Relaxed structures from a DFT study of the reaction B-N-H* + Ti(NMe2)4 → B-N-Ti(NMe2)3* + HNMe2 (next cycle's ligand exchange; following N-H* + BCl3 → N-BCl2* + HCl and then N-BCl2* + NH3 → N-BCl(NH2)* + HCl and then N-BCl(NH2)* + NH3 → N-B(NH2)2* + HCl; the grafted B is bonded to one NH of the surface) on β-Si3N4(0001) with 6.0 NH2 and 6.0 NH per nm²

They can include metastable forms, forms that only their symmetry keeps from distorting, and reference structures, such as a clean host or a free molecule. Many lattices were held, and may come from another functional. Learned potentials proposed many of the starting structures, and made any amorphous part.

A slab (1 B, 8 C, 72 H, 75 N, 45 Si and 1 Ti atoms), relaxed in r2SCAN+rVV10 with the first 60 atoms held:
202
Lattice="13.1581 0 0 -6.5791 11.3953 0 0 0 30" pbc="T T F"
H 10.907 0.976 6
H 6.859 1.361 6
H 1.971 1.461 6
H 4.328 4.775 6
H 0.28 5.159 6
H 8.55 5.26 6
H -2.251 8.573 6
H 6.859 8.958 6
H 1.971 9.058 6
H 4.546 1.866 6.36
H -0.657 2.727 6.36
H 9.268 3.005 6.359
H -2.033 5.664 6.36
H 5.922 6.525 6.36
H 2.69 6.803 6.359
H 4.546 9.463 6.36
H -0.657 10.323 6.36
H -3.89 10.602 6.359
N 8.772 0 7.197
Si 10.487 0.212 7.197
Si 7.731 1.378 7.197
Si 1.52 2.207 7.197
N -0.203 2.392 7.197
N 4.609 2.426 7.197
N 8.752 2.779 7.197
N 2.193 3.798 7.197
Si 3.908 4.011 7.197
Si 1.152 5.177 7.197
Si 8.099 6.006 7.197
N -1.97 6.225 7.197
N 6.376 6.19 7.197
N 2.173 6.577 7.197
N -4.386 7.597 7.197
Si -2.672 7.809 7.197
Si 7.731 8.975 7.197
Si 1.52 9.804 7.197
N -0.203 9.989 7.197
N 4.609 10.023 7.197
N -4.406 10.375 7.197
N 4.386 0 8.649
N 10.985 1.02 8.649
N 1.97 1.372 8.649
N 6.782 1.406 8.649
Si 5.059 1.591 8.649
Si -1.152 2.42 8.649
Si 9.251 3.586 8.649
N -2.193 3.798 8.649
N 4.406 4.818 8.649
N 0.203 5.205 8.649
N 8.549 5.171 8.649
Si -1.52 5.39 8.649
Si 5.427 6.218 8.649
Si 2.672 7.384 8.649
N 4.386 7.597 8.649
N -2.173 8.617 8.649
N 1.97 8.969 8.649
N 6.782 9.003 8.649
Si 5.059 9.188 8.649
Si -1.152 10.017 8.649
Si -3.908 11.183 8.649
Si 10.492 0.2 10.103
Si 7.738 1.39 10.103
Si 1.505 2.207 10.102
N -0.219 2.391 10.094
N 4.618 2.413 10.094
N 8.761 2.791 10.094
N 2.193 3.798 10.133
Si 3.914 3.997 10.101
Si 1.159 5.189 10.101
Si 8.086 6.005 10.102
N -1.962 6.212 10.094
N 6.361 6.189 10.094
N 2.181 6.59 10.092
N -4.386 7.596 10.131
Si -2.665 7.798 10.102
Si 7.739 8.987 10.101
Si 1.504 9.801 10.107
N -0.22 9.989 10.094
N 4.617 10.01 10.094
N -4.399 10.389 10.094
N 2.192 11.393 10.135
Si 2.669 7.401 11.55
N 4.384 0.001 11.644
N 10.993 0.999 11.557
N 1.946 1.373 11.557
N 6.798 1.427 11.559
Si 5.078 1.585 11.555
Si -1.164 2.408 11.554
Si 9.247 3.6 11.556
N -2.193 3.798 11.643
N 4.414 4.799 11.557
N 0.214 5.221 11.555
N 8.528 5.172 11.557
Si -1.507 5.385 11.554
Si 5.418 6.205 11.555
N 4.388 7.595 11.645
N -2.168 8.6 11.556
N 1.942 8.969 11.566
N 6.796 9.017 11.555
Si 5.076 9.182 11.551
Si -1.164 10.007 11.555
Si -3.913 11.198 11.555
N -0.159 2.433 12.935
N 4.545 2.445 12.934
N 8.769 2.717 12.937
N -2.022 6.248 12.934
N 6.42 6.221 12.94
N 2.204 6.492 12.923
N -0.161 10.031 12.934
N 4.556 10.042 12.931
N -4.403 10.321 12.939
Si 10.481 0.225 13.023
Si 7.727 1.363 13.026
Si 1.532 2.205 13.019
Si 3.892 4.019 13.014
Si 1.142 5.152 13.015
Si 8.116 6.008 13.019
Si -2.682 7.822 13.018
Si 7.723 8.961 13.019
Si 1.529 9.811 13.039
N 8.775 -0.001 13.195
N 2.19 3.792 13.183
N -4.388 7.598 13.181
H 4.11 1.809 13.604
H 9.526 2.67 13.619
H -0.494 3.117 13.615
H -2.437 5.615 13.619
H 2.989 6.392 13.57
H 6.088 6.912 13.614
H 4.186 9.401 13.629
H -3.641 10.27 13.617
H -0.505 10.706 13.618
H 1.833 7.903 14.218
N 10.956 1.108 14.43
N 6.694 1.325 14.398
N 2.092 1.369 14.425
N 4.337 4.92 14.432
N 0.144 5.106 14.422
N 8.675 5.169 14.419
N -2.231 8.72 14.423
N 1.976 8.893 14.417
N 6.719 8.888 14.425
H 1.785 0.412 14.544
H 11.94 1.348 14.473
H 6.002 2.061 14.451
H 8.372 4.211 14.535
H 5.326 5.126 14.527
H -0.521 5.861 14.536
H -1.245 8.911 14.552
H 6.061 9.641 14.577
H 10.668 0.618 15.272
H 7.071 1.118 15.315
H 2.002 1.895 15.286
H 3.974 4.506 15.283
H 0.652 4.939 15.282
H 8.608 5.687 15.285
H -2.658 8.402 15.283
H 7.21 8.651 15.277
B 2.561 9.135 15.704
H 2.177 11.231 15.816
H -1.34 10.963 15.871
H 9.411 2.669 16.004
H 3.32 7.165 15.978
H 4.648 1.823 16.276
N 2.625 10.448 16.262
N 3.072 8.022 16.449
H 7.766 2.987 16.608
C 8.814 2.877 16.906
H -0.115 10.152 16.851
C -0.979 10.822 16.9
H 2.998 10.663 17.171
C 4.886 1.664 17.341
H 9.157 3.851 17.298
H 3.573 8.147 17.311
N 5.958 0.701 17.498
H 11.004 1.459 17.49
H -1.781 10.315 17.464
H 3.954 1.318 17.822
H 5.159 2.625 17.785
N 8.959 1.834 17.9
C 10.332 1.698 18.332
H 1.148 9.318 18.339
Ti 7.451 0.96 18.698
H 10.709 2.634 18.778
H 10.423 0.907 19.082
C 1.436 9.455 19.383
H 2.436 9.004 19.506
H 8.319 3.81 19.645
N 1.444 10.852 19.759
N 6.895 2.311 19.917
H 0.744 8.87 20.01
H 6.7 4.407 20.078
C 7.435 3.602 20.251
H 5.351 0.976 20.423
H 4.905 2.688 20.541
C 5.725 1.97 20.699
C 1.87 11.015 21.135
H 7.724 3.66 21.314
H 2.891 10.627 21.284
H 8.444 0.674 21.421
H 5.948 1.953 21.778
H 1.214 10.466 21.83

A slab (1 B, 8 C, 72 H, 75 N, 45 Si and 1 Ti atoms), relaxed in r2SCAN+rVV10 with the first 60 atoms held:
202
Lattice="13.1581 0 0 -6.5791 11.3953 0 0 0 30" pbc="T T F"
H 10.907 0.976 6
H 6.859 1.361 6
H 1.971 1.461 6
H 4.328 4.775 6
H 0.28 5.159 6
H 8.55 5.26 6
H -2.251 8.573 6
H 6.859 8.958 6
H 1.971 9.058 6
H 4.546 1.866 6.36
H -0.657 2.727 6.36
H 9.268 3.005 6.359
H -2.033 5.664 6.36
H 5.922 6.525 6.36
H 2.69 6.803 6.359
H 4.546 9.463 6.36
H -0.657 10.323 6.36
H -3.89 10.602 6.359
N 8.772 0 7.197
Si 10.487 0.212 7.197
Si 7.731 1.378 7.197
Si 1.52 2.207 7.197
N -0.203 2.392 7.197
N 4.609 2.426 7.197
N 8.752 2.779 7.197
N 2.193 3.798 7.197
Si 3.908 4.011 7.197
Si 1.152 5.177 7.197
Si 8.099 6.006 7.197
N -1.97 6.225 7.197
N 6.376 6.19 7.197
N 2.173 6.577 7.197
N -4.386 7.597 7.197
Si -2.672 7.809 7.197
Si 7.731 8.975 7.197
Si 1.52 9.804 7.197
N -0.203 9.989 7.197
N 4.609 10.023 7.197
N -4.406 10.375 7.197
N 4.386 0 8.649
N 10.985 1.02 8.649
N 1.97 1.372 8.649
N 6.782 1.406 8.649
Si 5.059 1.591 8.649
Si -1.152 2.42 8.649
Si 9.251 3.586 8.649
N -2.193 3.798 8.649
N 4.406 4.818 8.649
N 0.203 5.205 8.649
N 8.549 5.171 8.649
Si -1.52 5.39 8.649
Si 5.427 6.218 8.649
Si 2.672 7.384 8.649
N 4.386 7.597 8.649
N -2.173 8.617 8.649
N 1.97 8.969 8.649
N 6.782 9.003 8.649
Si 5.059 9.188 8.649
Si -1.152 10.017 8.649
Si -3.908 11.183 8.649
Si 10.492 0.2 10.103
Si 7.738 1.39 10.105
Si 1.505 2.207 10.102
N -0.22 2.39 10.094
N 4.62 2.414 10.095
N 8.761 2.79 10.092
N 2.193 3.799 10.132
Si 3.915 3.997 10.101
Si 1.159 5.189 10.101
Si 8.086 6.006 10.102
N -1.963 6.211 10.094
N 6.361 6.19 10.094
N 2.181 6.592 10.092
N -4.386 7.596 10.13
Si -2.664 7.797 10.102
Si 7.739 8.986 10.101
Si 1.503 9.802 10.107
N -0.22 9.989 10.093
N 4.616 10.009 10.095
N -4.399 10.389 10.093
N 2.192 11.393 10.138
Si 2.67 7.403 11.55
N 4.383 0.003 11.641
N 10.991 0.996 11.559
N 1.949 1.374 11.555
N 6.8 1.423 11.561
Si 5.081 1.587 11.556
Si -1.165 2.405 11.556
Si 9.246 3.599 11.554
N 10.965 3.796 11.644
N 4.413 4.802 11.556
N 0.214 5.22 11.554
N 8.528 5.172 11.555
Si -1.507 5.383 11.554
Si 5.419 6.207 11.555
N 4.388 7.599 11.649
N -2.168 8.6 11.555
N 1.94 8.97 11.569
N 6.797 9.016 11.556
Si 5.079 9.185 11.553
Si -1.168 10.009 11.552
Si -3.913 11.199 11.554
N -0.152 2.432 12.931
N 4.553 2.451 12.934
N 8.762 2.718 12.933
N -2.021 6.247 12.933
N 6.42 6.22 12.939
N 2.204 6.49 12.922
N -0.167 10.04 12.93
N 4.564 10.051 12.935
N -4.402 10.322 12.937
Si 10.479 0.23 13.03
Si 7.721 1.365 13.036
Si 1.539 2.204 13.019
Si 3.895 4.021 13.013
Si 1.142 5.148 13.014
Si 8.116 6.006 13.018
Si -2.681 7.821 13.018
Si 7.727 8.961 13.019
Si 1.518 9.811 13.039
N 2.194 3.792 13.182
N 8.771 7.596 13.18
N 2.195 11.392 13.218
H 4.133 1.815 13.614
H 9.519 2.682 13.616
H -0.488 3.116 13.611
H -2.438 5.614 13.618
H 2.992 6.384 13.565
H 6.087 6.91 13.616
H -3.641 10.273 13.617
H -0.516 10.71 13.617
H 4.242 9.407 13.651
H 1.798 7.881 14.183
N 10.96 1.145 14.404
N 6.71 1.331 14.414
N 2.1 1.372 14.425
N 4.337 4.926 14.433
N 0.143 5.101 14.421
N 8.674 5.168 14.42
N -2.231 8.719 14.42
N 1.923 8.867 14.418
N 6.726 8.888 14.427
H 11.937 1.385 14.494
H 6.018 2.062 14.502
H 8.361 4.214 14.546
H 5.327 5.121 14.53
H -0.524 5.852 14.538
H 1.797 0.416 14.557
H -1.246 8.914 14.552
H 6.089 9.654 14.6
H 7.046 1.014 15.321
H 10.525 0.958 15.297
H 2.036 1.903 15.284
H 3.973 4.505 15.28
H 0.647 4.923 15.281
H 8.624 5.692 15.284
H -2.661 8.409 15.282
H 7.213 8.62 15.272
B 2.627 9.084 15.639
H 2.374 11.123 15.583
H 3.515 7.144 15.811
H -1.221 10.786 15.948
H 9.907 3.044 16.025
N 3.329 8.023 16.268
N 2.629 10.409 16.259
H 8.227 2.806 16.548
H 5.075 1.631 16.603
H 0.118 9.808 16.567
H 3.512 10.658 16.687
C -0.623 10.561 16.845
C 9.263 2.864 16.9
H 11.708 1.785 17.202
H 3.778 8.122 17.162
N 6.591 0.367 17.353
C 5.595 1.403 17.549
H 9.352 3.754 17.549
N 9.63 1.649 17.597
H -1.313 10.114 17.584
H 6.054 2.32 17.925
C 11.004 1.676 18.046
H 1.37 8.795 18.177
Ti 8.322 0.388 18.266
H 4.816 1.095 18.268
H 11.256 0.751 18.576
H 11.201 2.519 18.729
H 2.624 8.156 19.247
C 1.844 8.931 19.151
N 2.388 10.263 19.291
H 9.079 3.117 19.654
N 7.79 1.475 19.766
H 1.093 8.714 19.932
H -0.178 11.36 20.231
C 8.262 2.737 20.268
H 7.462 3.499 20.284
C 6.744 0.935 20.608
C 3.037 10.424 20.573
H 9.988 0.048 20.699
H 5.869 1.605 20.65
H 3.893 9.735 20.676
H 8.629 2.649 21.306
H 2.353 10.211 21.413
H 7.09 0.791 21.644

A slab (1 B, 8 C, 72 H, 75 N, 45 Si and 1 Ti atoms), relaxed in r2SCAN+rVV10 with the first 60 atoms held:
202
Lattice="13.1581 0 0 -6.5791 11.3953 0 0 0 30" pbc="T T F"
H 10.907 0.976 6
H 6.859 1.361 6
H 1.971 1.461 6
H 4.328 4.775 6
H 0.28 5.159 6
H 8.55 5.26 6
H -2.251 8.573 6
H 6.859 8.958 6
H 1.971 9.058 6
H 4.546 1.866 6.36
H -0.657 2.727 6.36
H 9.268 3.005 6.359
H -2.033 5.664 6.36
H 5.922 6.525 6.36
H 2.69 6.803 6.359
H 4.546 9.463 6.36
H -0.657 10.323 6.36
H -3.89 10.602 6.359
N 8.772 0 7.197
Si 10.487 0.212 7.197
Si 7.731 1.378 7.197
Si 1.52 2.207 7.197
N -0.203 2.392 7.197
N 4.609 2.426 7.197
N 8.752 2.779 7.197
N 2.193 3.798 7.197
Si 3.908 4.011 7.197
Si 1.152 5.177 7.197
Si 8.099 6.006 7.197
N -1.97 6.225 7.197
N 6.376 6.19 7.197
N 2.173 6.577 7.197
N -4.386 7.597 7.197
Si -2.672 7.809 7.197
Si 7.731 8.975 7.197
Si 1.52 9.804 7.197
N -0.203 9.989 7.197
N 4.609 10.023 7.197
N -4.406 10.375 7.197
N 4.386 0 8.649
N 10.985 1.02 8.649
N 1.97 1.372 8.649
N 6.782 1.406 8.649
Si 5.059 1.591 8.649
Si -1.152 2.42 8.649
Si 9.251 3.586 8.649
N -2.193 3.798 8.649
N 4.406 4.818 8.649
N 0.203 5.205 8.649
N 8.549 5.171 8.649
Si -1.52 5.39 8.649
Si 5.427 6.218 8.649
Si 2.672 7.384 8.649
N 4.386 7.597 8.649
N -2.173 8.617 8.649
N 1.97 8.969 8.649
N 6.782 9.003 8.649
Si 5.059 9.188 8.649
Si -1.152 10.017 8.649
Si -3.908 11.183 8.649
Si 10.493 0.199 10.101
Si 7.738 1.39 10.103
Si 1.506 2.208 10.101
N -0.219 2.393 10.093
N 4.617 2.413 10.094
N 8.761 2.791 10.094
N 2.193 3.799 10.132
Si 3.914 3.998 10.101
Si 1.159 5.19 10.102
Si 8.086 6.007 10.101
N -1.962 6.212 10.095
N 6.361 6.189 10.093
N 2.181 6.592 10.094
N -4.386 7.598 10.131
Si -2.665 7.798 10.102
Si 7.738 8.988 10.101
Si 1.505 9.802 10.107
N -0.219 9.988 10.093
N 4.616 10.009 10.095
N -4.4 10.39 10.094
N 2.193 11.393 10.134
N 4.383 0.002 11.643
N 10.996 0.999 11.555
N 1.949 1.375 11.556
N 6.795 1.424 11.556
Si 5.077 1.586 11.555
Si -1.164 2.41 11.552
Si 9.244 3.601 11.556
N 10.964 3.799 11.648
N 4.414 4.799 11.556
N 0.216 5.224 11.557
N 8.532 5.175 11.555
Si -1.506 5.386 11.556
Si 5.419 6.205 11.554
Si 2.67 7.401 11.554
N 4.388 7.594 11.645
N -2.167 8.6 11.556
N 1.945 8.97 11.567
N 6.795 9.019 11.555
Si 5.075 9.181 11.554
Si -1.165 10.008 11.553
Si -3.913 11.199 11.555
N -0.151 2.443 12.929
N 4.557 2.45 12.934
N 8.749 2.727 12.937
N -2.017 6.25 12.939
N 6.423 6.221 12.937
N 2.199 6.508 12.936
N -0.163 10.03 12.931
N 4.545 10.039 12.933
N -4.403 10.322 12.938
Si 10.476 0.225 13.017
Si 7.714 1.368 13.028
Si 1.54 2.211 13.017
Si 3.901 4.021 13.016
Si 1.148 5.159 13.016
Si 8.118 6.009 13.018
Si -2.677 7.825 13.021
Si 7.726 8.959 13.016
Si 1.527 9.811 13.034
N 8.77 0.006 13.186
N 2.196 3.798 13.185
N -4.383 7.598 13.181
H 4.147 1.815 13.62
H 9.505 2.677 13.622
H -0.481 3.144 13.595
H -2.441 5.617 13.619
H 2.984 6.41 13.584
H 6.089 6.909 13.613
H 4.152 9.405 13.627
H -3.643 10.275 13.619
H -0.518 10.694 13.619
H 1.86 7.938 14.305
N 10.971 1.135 14.392
N 6.72 1.309 14.426
N 2.086 1.375 14.428
H 11.951 1.391 14.4
N 4.341 4.929 14.422
N 0.145 5.1 14.422
N 8.676 5.174 14.424
N -2.233 8.725 14.427
N 1.982 8.938 14.445
N 6.715 8.887 14.414
H 5.322 5.148 14.54
H -0.528 5.845 14.549
H 6.048 9.635 14.543
H 1.774 0.421 14.555
H 6.033 2.027 14.593
H 8.355 4.224 14.558
H -1.251 8.919 14.572
H 10.681 0.797 15.302
H 7.055 0.86 15.268
H 2.009 1.908 15.285
H 3.934 4.583 15.282
H 0.632 4.886 15.283
H 8.618 5.709 15.281
H -2.674 8.409 15.282
H 7.197 8.672 15.278
H 8.847 0.013 15.442
H 10.331 3.214 15.813
B 2.149 9.35 15.813
H -0.487 2.734 16.214
N 2.151 10.734 16.182
H 5.636 11.148 16.497
H 2.213 7.374 16.634
H 5.052 9.488 16.749
N 2.318 8.355 16.826
C 10.105 3.116 16.883
H 9.106 2.678 16.975
H 2.521 11.039 17.071
C 5.59 10.327 17.216
C -0.721 2.762 17.291
H 10.078 4.136 17.306
H 6.624 9.99 17.413
N 11.093 2.287 17.543
H -0.583 3.804 17.628
H 0.018 2.142 17.812
H 2.311 8.575 17.806
N 4.942 10.752 18.435
H 0.708 11.164 18.861
Ti 10.838 1.047 18.984
H 7.492 2.335 18.958
H 4.427 8.817 19.125
N 8.987 0.901 19.409
H 9.027 3.002 19.536
C 4.961 9.723 19.455
H 2.091 10.231 19.462
C 1.533 11.163 19.59
C 8.326 2.165 19.658
H 5.992 9.422 19.706
H 0.472 0.749 19.781
H 4.488 10.08 20.377
N 11.85 1.557 20.549
H 1.089 11.154 20.598
C 0.11 1.302 20.653
H 0.694 2.235 20.727
H 7.92 2.218 20.68
H 0.349 0.702 21.548
H 10.26 2.377 21.65
C 11.336 2.201 21.734
H -1.335 3.173 21.919
H 11.501 1.585 22.634

A slab (1 B, 8 C, 72 H, 75 N, 45 Si and 1 Ti atoms), relaxed in r2SCAN+rVV10 with the first 60 atoms held:
202
Lattice="13.1581 0 0 -6.5791 11.3953 0 0 0 30" pbc="T T F"
H 10.907 0.976 6
H 6.859 1.361 6
H 1.971 1.461 6
H 4.328 4.775 6
H 0.28 5.159 6
H 8.55 5.26 6
H -2.251 8.573 6
H 6.859 8.958 6
H 1.971 9.058 6
H 4.546 1.866 6.36
H -0.657 2.727 6.36
H 9.268 3.005 6.359
H -2.033 5.664 6.36
H 5.922 6.525 6.36
H 2.69 6.803 6.359
H 4.546 9.463 6.36
H -0.657 10.323 6.36
H -3.89 10.602 6.359
N 8.772 0 7.197
Si 10.487 0.212 7.197
Si 7.731 1.378 7.197
Si 1.52 2.207 7.197
N -0.203 2.392 7.197
N 4.609 2.426 7.197
N 8.752 2.779 7.197
N 2.193 3.798 7.197
Si 3.908 4.011 7.197
Si 1.152 5.177 7.197
Si 8.099 6.006 7.197
N -1.97 6.225 7.197
N 6.376 6.19 7.197
N 2.173 6.577 7.197
N -4.386 7.597 7.197
Si -2.672 7.809 7.197
Si 7.731 8.975 7.197
Si 1.52 9.804 7.197
N -0.203 9.989 7.197
N 4.609 10.023 7.197
N -4.406 10.375 7.197
N 4.386 0 8.649
N 10.985 1.02 8.649
N 1.97 1.372 8.649
N 6.782 1.406 8.649
Si 5.059 1.591 8.649
Si -1.152 2.42 8.649
Si 9.251 3.586 8.649
N -2.193 3.798 8.649
N 4.406 4.818 8.649
N 0.203 5.205 8.649
N 8.549 5.171 8.649
Si -1.52 5.39 8.649
Si 5.427 6.218 8.649
Si 2.672 7.384 8.649
N 4.386 7.597 8.649
N -2.173 8.617 8.649
N 1.97 8.969 8.649
N 6.782 9.003 8.649
Si 5.059 9.188 8.649
Si -1.152 10.017 8.649
Si -3.908 11.183 8.649
Si 10.494 0.2 10.103
Si 7.739 1.389 10.102
Si 1.505 2.208 10.101
N -0.22 2.392 10.094
N 4.616 2.413 10.093
N 8.762 2.791 10.094
N 2.193 3.799 10.131
Si 3.914 3.998 10.101
Si 1.159 5.189 10.101
Si 8.086 6.006 10.102
N -1.962 6.211 10.095
N 6.362 6.189 10.093
N 2.181 6.59 10.093
N -4.387 7.597 10.131
Si -2.666 7.798 10.102
Si 7.737 8.988 10.102
Si 1.505 9.802 10.106
N -0.219 9.989 10.093
N 4.618 10.01 10.095
N -4.4 10.39 10.094
N 2.194 11.393 10.133
N 4.383 0.002 11.641
N 10.996 1 11.56
N 1.947 1.374 11.554
N 6.796 1.423 11.553
Si 5.078 1.587 11.554
Si -1.161 2.409 11.557
Si 9.246 3.599 11.558
N 4.413 4.801 11.554
N 0.216 5.221 11.557
N 8.533 5.174 11.555
Si -1.505 5.386 11.557
Si 5.419 6.205 11.553
Si 2.67 7.401 11.552
N 4.388 7.595 11.643
N -2.169 8.599 11.556
N 1.943 8.968 11.565
N 6.794 9.02 11.558
Si 5.074 9.182 11.555
Si -1.167 10.007 11.552
Si -3.912 11.198 11.555
N -2.193 3.797 11.651
N -0.151 2.437 12.939
N 4.561 2.452 12.931
N 8.749 2.723 12.937
N -2.014 6.25 12.94
N 6.423 6.221 12.935
N 2.2 6.507 12.933
N -0.167 10.026 12.931
N 4.542 10.036 12.936
N -4.4 10.32 12.938
Si 10.471 0.222 13.019
Si 7.713 1.365 13.026
Si 1.545 2.21 13.016
Si 3.902 4.022 13.014
Si 1.151 5.16 13.013
Si 8.117 6.007 13.017
Si -2.677 7.824 13.022
Si 7.727 8.959 13.019
Si 1.523 9.805 13.033
N 8.765 0 13.178
N 2.197 3.799 13.18
N -4.383 7.596 13.182
H 4.147 1.819 13.616
H 9.493 2.685 13.635
H -0.474 3.144 13.603
H -2.43 5.617 13.625
H 2.983 6.414 13.584
H 6.087 6.905 13.615
H 4.138 9.399 13.622
H -3.634 10.264 13.612
H -0.519 10.692 13.619
H 1.841 7.934 14.308
N 10.949 1.112 14.42
N 6.718 1.306 14.422
N 2.126 1.376 14.411
H 11.917 1.416 14.401
N 4.34 4.928 14.422
N 0.155 5.104 14.428
N 8.673 5.174 14.427
N -2.236 8.723 14.429
N 1.978 8.932 14.443
N 6.717 8.891 14.421
H 1.833 0.416 14.532
H 5.321 5.142 14.545
H 6.043 9.636 14.538
H 6.038 2.031 14.591
H 8.345 4.227 14.568
H -0.499 5.865 14.563
H -1.254 8.918 14.577
H 10.753 0.643 15.3
H 7.059 0.864 15.265
H 2.05 1.897 15.275
H 3.929 4.581 15.279
H 0.666 4.903 15.278
H 8.603 5.719 15.277
H -2.679 8.406 15.282
H 7.205 8.698 15.286
H 8.838 0.005 15.408
B 2.098 9.352 15.817
H -0.055 0.249 15.939
H -1.643 3.984 16.24
N 2.152 10.736 16.159
H 10.285 2.74 16.422
H 2.128 7.375 16.647
H 0.05 1.785 16.824
N 2.146 8.36 16.845
H 4.996 9.881 16.784
C -0.019 0.699 16.943
C 10.711 3.631 16.905
H 9.929 4.406 16.92
H 2.426 11.097 17.063
H 0.913 0.345 17.419
N 11.976 0.349 17.725
H 7.235 1.207 17.72
H 8.259 2.655 17.697
H 2.232 8.577 17.822
C 5.197 10.312 17.778
N 11.196 3.332 18.238
H 6.083 9.8 18.193
C 7.908 1.834 18.328
H -0.493 4.844 18.311
H 4.342 10.058 18.413
N 9.021 1.065 18.845
Ti 10.903 1.539 18.777
C -1.354 4.465 18.887
H -2.062 5.303 18.991
H 7.303 2.268 19.141
H 1.369 10.648 19.1
C 1.981 11.365 19.674
H -1.001 4.186 19.882
H 0.206 0.293 20.134
H 2.826 10.822 20.111
H 7.931 0.329 20.506
N 11.613 1.36 20.538
C -0.334 0.717 20.984
H 9.928 2.388 21.26
H 0.335 1.427 21.497
C 10.849 1.924 21.631
H 6.034 11.299 21.699
H 11.421 2.697 22.169
H 10.565 1.155 22.368

A slab (1 B, 6 C, 65 H, 74 N, 45 Si and 1 Ti atoms), relaxed in r2SCAN+rVV10 with the first 60 atoms held:
192
Lattice="13.1581 0 0 -6.5791 11.3953 0 0 0 30" pbc="T T F"
H 10.907 0.976 6
H 6.859 1.361 6
H 1.971 1.461 6
H 4.328 4.775 6
H 0.28 5.159 6
H 8.55 5.26 6
H -2.251 8.573 6
H 6.859 8.958 6
H 1.971 9.058 6
H 4.546 1.866 6.36
H -0.657 2.727 6.36
H 9.268 3.005 6.359
H -2.033 5.664 6.36
H 5.922 6.525 6.36
H 2.69 6.803 6.359
H 4.546 9.463 6.36
H -0.657 10.323 6.36
H -3.89 10.602 6.359
N 8.772 0 7.197
Si 10.487 0.212 7.197
Si 7.731 1.378 7.197
Si 1.52 2.207 7.197
N -0.203 2.392 7.197
N 4.609 2.426 7.197
N 8.752 2.779 7.197
N 2.193 3.798 7.197
Si 3.908 4.011 7.197
Si 1.152 5.177 7.197
Si 8.099 6.006 7.197
N -1.97 6.225 7.197
N 6.376 6.19 7.197
N 2.173 6.577 7.197
N -4.386 7.597 7.197
Si -2.672 7.809 7.197
Si 7.731 8.975 7.197
Si 1.52 9.804 7.197
N -0.203 9.989 7.197
N 4.609 10.023 7.197
N -4.406 10.375 7.197
N 4.386 0 8.649
N 10.985 1.02 8.649
N 1.97 1.372 8.649
N 6.782 1.406 8.649
Si 5.059 1.591 8.649
Si -1.152 2.42 8.649
Si 9.251 3.586 8.649
N -2.193 3.798 8.649
N 4.406 4.818 8.649
N 0.203 5.205 8.649
N 8.549 5.171 8.649
Si -1.52 5.39 8.649
Si 5.427 6.218 8.649
Si 2.672 7.384 8.649
N 4.386 7.597 8.649
N -2.173 8.617 8.649
N 1.97 8.969 8.649
N 6.782 9.003 8.649
Si 5.059 9.188 8.649
Si -1.152 10.017 8.649
Si -3.908 11.183 8.649
Si 10.493 0.2 10.101
Si 7.738 1.39 10.102
Si 1.506 2.208 10.102
N -0.218 2.394 10.092
N 4.616 2.413 10.094
N 8.761 2.791 10.094
N 2.193 3.799 10.132
Si 3.915 3.998 10.102
Si 1.159 5.19 10.102
Si 8.086 6.006 10.102
N -1.962 6.212 10.094
N 6.361 6.189 10.094
N 2.182 6.59 10.093
N -4.386 7.597 10.131
Si -2.665 7.798 10.102
Si 7.738 8.987 10.101
Si 1.505 9.802 10.107
N -0.219 9.988 10.094
N 4.617 10.009 10.095
N -4.4 10.389 10.094
N 2.193 11.393 10.133
N 4.384 0 11.643
N 10.996 1.002 11.554
N 1.948 1.374 11.556
N 6.794 1.424 11.554
Si 5.075 1.585 11.554
Si -1.163 2.413 11.551
Si 9.244 3.6 11.557
N -2.195 3.8 11.646
N 4.415 4.798 11.557
N 0.216 5.223 11.556
N 8.531 5.174 11.556
Si -1.506 5.387 11.556
Si 5.42 6.205 11.555
Si 2.67 7.4 11.553
N 4.388 7.594 11.645
N -2.168 8.6 11.556
N 1.945 8.968 11.566
N 6.794 9.019 11.556
Si 5.074 9.182 11.554
Si -1.164 10.006 11.554
Si -3.913 11.197 11.556
N -0.153 2.447 12.929
N 4.555 2.447 12.935
N 8.753 2.721 12.939
N 6.424 6.221 12.938
N -2.017 6.251 12.938
N 2.2 6.504 12.933
N -0.161 10.024 12.933
N 4.547 10.041 12.934
N -4.403 10.321 12.94
Si 10.48 0.229 13.016
Si 7.715 1.363 13.022
Si 1.538 2.21 13.017
Si 3.899 4.02 13.016
Si 1.148 5.157 13.016
Si 8.119 6.009 13.018
Si -2.678 7.825 13.021
Si 7.725 8.959 13.018
Si 1.53 9.806 13.036
N 8.771 0.003 13.18
N 2.196 3.796 13.184
N -4.384 7.598 13.181
H 4.135 1.812 13.615
H 9.51 2.671 13.623
H -0.479 3.149 13.596
H -2.434 5.618 13.622
H 2.984 6.408 13.583
H 6.091 6.911 13.614
H 4.145 9.405 13.621
H -3.641 10.269 13.617
H -0.511 10.69 13.622
H 1.867 7.936 14.31
N 10.97 1.128 14.405
N 6.703 1.291 14.413
N 2.086 1.371 14.425
H 11.943 1.414 14.378
N 4.342 4.925 14.424
N 0.145 5.098 14.422
N 8.68 5.171 14.42
N -2.235 8.725 14.427
N 1.997 8.936 14.443
N 6.713 8.882 14.417
H 1.783 0.412 14.54
H 8.368 4.215 14.536
H 5.323 5.146 14.535
H 6.035 9.621 14.543
H 6.023 2.025 14.552
H -0.517 5.852 14.552
H -1.253 8.92 14.569
H 10.772 0.654 15.282
H 7.096 0.956 15.283
H 1.995 1.894 15.287
H 3.946 4.563 15.283
H 0.64 4.892 15.281
H 8.599 5.693 15.284
H -2.672 8.403 15.281
H 7.199 8.676 15.28
H 2.224 11.317 15.358
B 2.305 9.341 15.795
H 9.425 2.452 16.16
N 2.38 10.731 16.178
H 6.205 11.119 16.318
H 7.803 3.089 16.499
H 2.625 7.352 16.542
H -0.61 2.129 16.819
N 2.559 8.328 16.771
C 8.777 2.845 16.955
H 5.124 9.961 17.12
H 9.229 3.788 17.303
C 5.692 10.888 17.266
N 11.399 0.574 17.676
H 2.79 8.558 17.723
Ti 9.524 0.232 17.8
C -1.057 1.832 17.785
N 8.636 1.895 18.04
H 6.472 10.694 18.021
H 11.421 2.625 18.103
H -0.239 1.769 18.52
H 6.764 2.585 18.736
H 0.632 10.577 18.691
C 7.783 2.375 19.099
N 2.651 10.458 19.269
H 1.081 9.039 19.436
H 8.171 3.311 19.532
C 1.254 10.126 19.475
H 7.715 1.637 19.901
H 4.568 10.135 20.032
H 3.464 8.75 20.217
C 3.533 9.851 20.236
H 0.889 10.489 20.449
H 3.287 10.168 21.262
